Sc on Si's site next to interstitial C in 4H-SiC in P63mc (4H polytype, charge -2, spin 1/2, on the quasi-cubic site of Si, about Cs symmetry, nucleus: Si with 5 C at 1.86 to 1.94 Å, 1.86 Å from the atom with the most spin) was studied in DD-PBE0 on HSE06 geometries, where its net spin on the atom (in its Voronoi cell) equals 0.016 electrons.

The gallium–sulfur complex (GaAs–SAs) in zinc-blende gallium monoarsenide (charge +1, spin 1, about Cs symmetry, nucleus: Ga with 1 Ga at 2.39 Å, 2 As at 2.47 Å and 1 S at 2.50 Å, 2.39 Å from the atom with the most spin) was studied in HSE (remark: the ground state is unsure), where its net spin on the atom (in its Voronoi cell) equals 0.010 electrons, its net s spin on the atom (in its PAW sphere) equals -0.010 electrons, its net p spin on the atom (in its PAW sphere) equals -0.002 electrons and its net d spin on the atom (in its PAW sphere) equals 0.010 electrons.

The sulfur–tantalum complex (SO–TaHf) in monoclinic hafnium(IV) oxide in P21/c (charge -1, spin 1, on the O site with 3 Hf at a mean 2.08 Å, about C1 symmetry, nucleus: Hf with 6 O at 2.04 to 2.34 Å and 1 S at 2.37 Å, 4.41 Å from the atom with the most spin) was studied in PBEsol on HSE06 geometries, where its net spin on the atom (in its Voronoi cell) equals 0.033 electrons.

Within HSE, the nitrogen–sulfur complex (NSi–SSi) in diamond cubic elemental silicon (charge 0, spin 1/2, about C3v symmetry, nucleus: Si with 1 N at 1.83 Å and 3 Si at 2.36 to 2.42 Å, 4.58 Å from the atom with the most spin, mean of 3 alike) (remark: the cell is far too small for this state; sensitive to the k-mesh) is found to have a net spin on the atom (in its Voronoi cell) of 0.019 electrons, a net s spin on the atom (in its PAW sphere) of 0.001 electrons, a net p spin on the atom (in its PAW sphere) of 0.003 electrons and a net d spin on the atom (in its PAW sphere) of 0.001 electrons.

Within PBEsol on HSE06 geometries, a cadmium substitutional on silicon (CdSi) in zinc-blende SiGe (an ordered alloy, charge 0, spin 1, about C3v symmetry, nucleus: Si with 4 Ge at 2.37 to 2.41 Å, 4.79 Å from the atom with the most spin, mean of 3 alike) (remark: the ground state is unsure; probably depends on the cell's size) is found to have a net spin on the atom (in its Voronoi cell) of 0.015 electrons.

Within r2SCAN on HSE06 geometries, N on O's site next to Si on Hf's site in HfSiO4 in I41/amd (charge 0, spin 1/2, about Cs symmetry, nucleus: Si with 5 O at 1.80 to 2.00 Å, 1 N at 1.93 Å and 1 Si at 2.61 Å, part of the defect, 1.93 Å from the atom with the most spin) is found to have a net spin on the atom (in its Voronoi cell) of -0.015 electrons.

A cobalt substitutional on yttrium (CoY) in cubic yttrium sesquioxide in Ia-3 (charge +2, spin 3, on the Y site with 6 O at a mean 2.28 Å, about C1 symmetry, nucleus: Y with 6 O at 2.20 to 2.45 Å, 3.81 Å from the atom with the most spin) was studied in HSE (remark: a lower, rearranged state exists), where its net spin on the atom (in its Voronoi cell) equals -0.008 electrons, its net s spin on the atom (in its PAW sphere) equals -0.002 electrons, its net p spin on the atom (in its PAW sphere) equals -0.003 electrons, its net d spin on the atom (in its PAW sphere) equals -0.012 electrons and its net f spin on the atom (in its PAW sphere) equals 0.001 electrons.

Within HSE, the hafnium–fluorine complex (Hf(In)–F(i)) in bixbyite diindium trioxide (charge +1, spin 1/2, on the In site with 6 O at a mean 2.19 Å, about C1 symmetry, nucleus: Hf with 1 F at 2.07 Å and 6 O at 2.07 to 2.17 Å, part of the defect, 2.12 Å from the atom with the most spin) (remark: a lower, rearranged state exists) is found to have a net spin on the atom (in its Voronoi cell) of -0.011 electrons, a net p spin on the atom (in its PAW sphere) of -0.001 electrons and a net d spin on the atom (in its PAW sphere) of -0.012 electrons.

Si on Al's site next to Si on Al's site in theta-Al2O3 in C2/m (charge -1, spin 1/2, on the Al site with 4 O at a mean 1.77 Å and the Al site with 6 O at a mean 1.93 Å, about Cs symmetry, nucleus: Si with 3 O at 1.67 to 1.70 Å and 1 Si at 2.23 Å, part of the defect and with the most spin) was studied in HSE (remark: this charge is never the stable one), where its net spin on the atom (in its Voronoi cell) equals 0.228 electrons, its net s spin on the atom (in its PAW sphere) equals 0.010 electrons, its net p spin on the atom (in its PAW sphere) equals 0.040 electrons and its net d spin on the atom (in its PAW sphere) equals 0.031 electrons.

The tungsten–hydrogen complex (W(Hf)–H(i)) in hafnium zirconate in Pc (polar orthorhombic phase, Hf and Zr in alternate (001) planes, charge +1, spin 1, about C1 symmetry, nucleus: Hf with 7 O at 2.04 to 2.24 Å, 3.42 Å from the atom with the most spin) was studied in r2SCAN on HSE06 geometries, where its net spin on the atom (in its Voronoi cell) equals 0.005 electrons.

Within DD-PBE0 on HSE06 geometries, C on O's site next to Sc on Zr's site in monoclinic ZrO2 in P21/c (charge +1, spin 1, on the O site with 3 Zr at a mean 2.09 Å, about C1 symmetry, nucleus: Sc with 6 O at 2.03 to 2.22 Å and 1 C at 2.37 Å, part of the defect, 2.37 Å from the atom with the most spin) is found to have a net spin on the atom (in its Voronoi cell) of 0.079 electrons.

A substitutional copper dopant (CuGe) in diamond-cubic germanium in Fd-3m (at the measured lattice, charge 0, spin 1/2, about Cs symmetry, nucleus: Ge with 4 Ge at 2.45 to 2.48 Å, 3.95 Å from the atom with the most spin, mean of 2 alike) was studied in DD-PBE0 on HSE06 geometries (remark: probably depends on the cell's size; sensitive to the k-mesh), where its net spin on the atom (in its Voronoi cell) equals 0.014 electrons.